Simulation summary

With GGA-PBEsol, we obtain for Cu16RuCo (C2/m, No. 12) a magnetization M of 0.09 μB/atom.

With AM05, we obtain for Ni2CuGeO6 (R3, No. 146) a magnetization M of 0.17 μB/atom.